[r2SCAN] monoclinic ZnCa2Si (P21/m, monoclinic): mass density = 2.93 g/cm^3, decomposition energy ΔE_d (compound minus competing phases) = 26 meV atom⁻¹, cohesive energy = 3.04 eV atom⁻¹, total DOS at the Fermi energy = 0.12 per eV per atom